Q: What does vdW-DF3-opt2 give for intermetallic Cu2IrAg (Pmmm) (using the Ru2IrAg cell parameters)?
A: The DOS within ~0.2 eV of E_F is 0.889 states/eV per atom and the average Fermi velocity is 3.507 10⁵ m/s.

Task: estimate the evGW0@r2SCAN result for SrCaAgSb (F-43m) (remark: doubtful: the gap is so narrow that the bands may be crossed or inverted).
Answer: calculated minimum vertical band gap 0.097 eV

Task: estimate the DFT-r2SCAN result for C1 Hf3 N3 Ru1 (Pm-3m) (using the Hf3ZrCN3 cell parameters).
Answer: total magnetic moment per atom 0.00 Bohr magnetons per atom

Task: estimate the PET-OMat-S (machine-learned potential) result for LiHgN (lithium mercury nitride) (R3m).
Answer: E_f -0.24 eV atom⁻¹

Task: estimate the HSEsol result for Y2NiZnSi2 (yttrium nickel zinc silicide) (Pmm2).
Answer: DOS within ~0.2 eV of E_F 0.407 states/eV per atom

Q: What does DFT-r2SCAN give for Br1 C1 La1 N2 (P21/m)?
A: The minimum optical phonon frequency ω_min at the Γ point (imaginary modes negative) is 76.17 cm^-1, the orientationally averaged electronic relative permittivity ε_r,∞ is 4.717 and the orientationally averaged refractive index in the long-wavelength limit is 2.172.

Q: What does DFT-PBEsol give for ZrTe (zirconium telluride) (P63mc)?
A: The minimum optical phonon frequency ω_min at the Γ point (imaginary modes negative) is -33.31 cm^-1.

Q: What does r2SCAN+D3(BJ) give for TlSnSe3 (P-31m)?
A: The V/N is 28.7 Å³/atom.